Simulation summary

Tl2ZnSnTe4(110) (I-42m, No. 121)
functional: DFT (r2SCAN)
remark: may be polar
surface energy γ: 0.42 J m-2

Mg2MnWO6 (R3, No. 146)
functional: r2SCAN+rVV10
mean atomic volume: 10.7 Å³/atom